Simulation summary

Task: estimate the SevenNet-0 (machine-learned potential) result for a sheet of Hf3Te2 (#139) (thickness 1 layer) (remark: doubtful: it includes the strain energy of another functional's geometry).
Answer: ΔEf -0.62 eV/atom

Task: estimate the optB88-vdW result for Bi2Si3O9 (#176) (remark: doubtful: it includes the strain energy of another functional's geometry).
Answer: ΔEf -2.47 eV/atom

Q: What does HSE06 give for Cs2RbFeF6 (#225)?
A: The ΔEf is -2.86 eV/atom.

Q: What does PET-OMAD-S (machine-learned potential) give for Au4Cu5Zn (C2/m)?
A: The ΔEf is -0.09 eV/atom.

Task: estimate the PBEsol result for AgC2O2 (#14).
Answer: ΔEf -0.36 eV/atom

Task: estimate the rVV10 result for Hf3TaS2Se6 (#10).
Answer: ΔEf -1.22 eV/atom

Task: estimate the r2SCAN result for IrIn5 (#140).
Answer: ΔEf -0.18 eV/atom

Task: estimate the MS-B86bl result for ZrAu2Al (#194) (remark: doubtful: it includes the strain energy of another functional's geometry).
Answer: ΔEf -0.70 eV/atom

Q: What does LAK give for SrCaGe (P4/nmm) (remark: doubtful: it includes the strain energy of another functional's geometry)?
A: The ΔEf is -0.55 eV/atom.

Q: What does r²SCAN+SOC give for Ir2Cu3 (#166) (remark: doubtful: it includes the strain energy of another functional's geometry)?
A: The ΔEf is 0.06 eV/atom.

Q: What does r²SCAN+rVV10 give for a sheet of TiMnS4 (#10) (thickness 1 layer)?
A: The ΔEf is -1.15 eV/atom.

Task: estimate the PBEsol result for SrCo2PAs (#107).
Answer: ΔEf -0.78 eV/atom

Task: estimate the MACE-MPA-0 (machine-learned potential) result for UNCl (uranium nitride chloride) (#129).
Answer: ΔEf -1.68 eV/atom

Q: What does LDA give for Mg3Au (#185) (remark: doubtful: it includes the strain energy of another functional's geometry)?
A: The ΔEf is -0.43 eV/atom.

Task: estimate the HSE06 result for Ba2Cu4Zn5 (#12) (remark: doubtful: it includes the strain energy of another functional's geometry).
Answer: ΔEf -0.08 eV/atom

Q: What does SevenNet-0 (machine-learned potential) give for ordered Cu2ZnSiS3Te0.5Se0.5 (#6)?
A: The ΔEf is -0.46 eV/atom.

Task: estimate the rev-vdW-DF2 result for layered perovskite Sr2VO4 (remark: doubtful: it includes the strain energy of another functional's geometry).
Answer: ΔEf -3.01 eV/atom

Q: What does LDA give for TiAu3Zn3 (#148) (remark: doubtful: it includes the strain energy of another functional's geometry)?
A: The ΔEf is -0.15 eV/atom.

Q: What does PET-OMat-S (machine-learned potential) give for ordered Ga0.25Al0.75As0.5Sb0.5 (#8)?
A: The ΔEf is -0.27 eV/atom.

Task: estimate the PBEsol result for Cs2PbZn2S4 (#12).
Answer: ΔEf -0.92 eV/atom

Q: What does HSE06 give for CsKPdH4 (#119)?
A: The ΔEf is -0.34 eV/atom.

Task: estimate the HSE06 result for Au2Ag7PdSn2 (Cm).
Answer: ΔEf -0.08 eV/atom

Task: estimate the PBEsol result for Na4MoN2S2 (#2).
Answer: ΔEf -0.71 eV/atom

Task: estimate the PET-OMAD-S (machine-learned potential) result for Ag2Zn8Ga (#12).
Answer: ΔEf -0.02 eV/atom